Formula; Case; Method; Remark; Result
aqueous-phase hydrolysis of the Si-C linkage by H3O⁺ in the SiF3-CH3 cluster representing a low-κ organosilicate dielectric; plus 4 explicit H2O, etchant conc. 1 M, proceeding associatively; DLPNO-CCSD(T)/CBS//B3LYP-D4 plus ωB97M-V/SMD solvation; "this method missed its lab check; probably too high, as the hydronium must stay beside the bond"; "Gibbs energy barrier at 25 °C (largest rise from the reactants or any minimum reached first) 183.4 kJ/mol; log10 of the Eyring rate per bond in s⁻¹ (25 °C, 1 mol/L of etchant) -19.3"
the aqueous cleavage of the Y-O bond of Y(OH)2(H2O)-OSi(OH)3 (a cluster model of a silicate of Y) by water; 3 further explicit waters, in pure water, hydrolysis; ωB97M-V/C-PCM//B3LYP-D4; "this method missed its lab check; the metal has fewer neighbors than in many solids, so may react far more easily than its film; the metal may hold too few waters; ωB97M-V's barriers on metals are below measured ones; forms with a further bridge, which can be much lower, were left out"; "Gibbs energy barrier at 25 °C (largest rise from the reactants or any minimum reached first) 70.8 kJ/mol; log10 of the Eyring rate per bond in s⁻¹ (25 °C, in pure water) 0.4"
Zn–O scission by HF2⁻(aq) in a cluster model of In, Ga, Zn or Sn oxide such as IGZO or ITO (Zn(OH)(H2O)2–OSn(OH)3); 3 additional explicit H₂O, etchant at 1 mol L⁻¹, path starting with binding of the new group at the metal center; r²SCAN-D4/SMD//B3LYP-D4; "this method missed its lab check; the metal has fewer neighbors than in many solids, so may react far more easily than its film; the metal may hold too few waters; ωB97M-V's barriers on metals are below measured ones; forms with a further bridge, which can be much lower, were left out"; "Gibbs energy barrier at 25 °C (largest rise from the reactants or any minimum reached first) 34.3 kJ/mol; log10 of the Eyring rate per bond in s⁻¹ (25 °C, 1 mol/L of etchant) 6.8"
the aqueous cleavage of the Si-Si bond of Si(SiH3)2(OH)-SiH3 (a cluster model of silicon) by F⁻; 3 further explicit waters, etchant at 1 mol/L, an alternative to the lowest path found, associative path; r²SCAN-D4/SMD//B3LYP-D4; "this method missed its lab check; rough, as a constrained structure stands in for a saddle"; Gibbs energy barrier at 25 °C (largest rise from the reactants or any minimum reached first) 65.0 kJ/mol
aqueous cleavage of the Si-O bond of Si(CH3)3-OSi(OH)3 (a cluster model of a silylated oxide or low-k film) by water (helped by F⁻); 3 more waters included explicitly, 1 mol dm⁻³ etchant, proceeds directly with no adduct; ωB97M-V/SMD//B3LYP-D4; this method missed its lab check; "Gibbs energy barrier at 25 °C (largest rise from the reactants or any minimum reached first) 112.2 kJ/mol; log10 of the Eyring rate per bond in s⁻¹ (25 °C, 1 mol/L of etchant) -6.9; log10 of the second-order Eyring rate constant per bond in L mol⁻¹ s⁻¹ (25 °C, dilute limit) -6.9"
H3PO4-mediated Ga–O bond scission in the Ga2O3 model cluster GaF2(H2O)-OGa(OH)2(H2O) in water; 3 additional explicit H₂O, etchant at 1 mol L⁻¹, path starting with binding of the new group at the metal center; r²SCAN-D4/SMD//B3LYP-D4; "this method missed its lab check; the metal has fewer neighbors than in many solids, so may react far more easily than its film; the metal may hold too few waters; ωB97M-V's barriers on metals are below measured ones; forms with a further bridge, which can be much lower, were left out"; "Gibbs energy barrier at 25 °C (largest rise from the reactants or any minimum reached first) 39.9 kJ/mol; log10 of the Eyring rate per bond in s⁻¹ (25 °C, 1 mol/L of etchant) 5.8"
the aqueous cleavage of the B-F bond of [B(OH)3-F]⁻ by OH⁻; 3 further explicit waters, etchant at 1 mol/L, dissociative path; PBE0-D3(BJ)/SMD//B3LYP-D4; "this method missed its lab check; continuum solvation is poor at so high a charge"; "Gibbs energy barrier at 25 °C (largest rise from the reactants or any minimum reached first) 56.2 kJ/mol; log10 of the Eyring rate per bond in s⁻¹ (25 °C, 1 mol/L of etchant) 2.9"
the aqueous cleavage of the Sn-O bond of Sn(OH)3-OSn(OH)3 (a cluster model of SnO2) by HF; 1 further explicit water, etchant at 1 mol/L, a path on which the metal first binds the new group; r²SCAN-D4/SMD//B3LYP-D4; "this method missed its lab check; the metal has fewer neighbors than in many solids, so may react far more easily than its film; the metal may hold too few waters; ωB97M-V's barriers on metals are below measured ones; forms with a further bridge, which can be much lower, were left out"; "Gibbs energy barrier at 25 °C (largest rise from the reactants or any minimum reached first) 54.2 kJ/mol; log10 of the Eyring rate per bond in s⁻¹ (25 °C, 1 mol/L of etchant) 3.3"